DFT results

Within MS-B86bl, MgAgSn(110) surface (F-43m) (film thickness 4.6 Å) (remark: doubtful) is found to have an average DOS within approximately ±0.2 eV of the Fermi level of 0.559 states/eV per atom.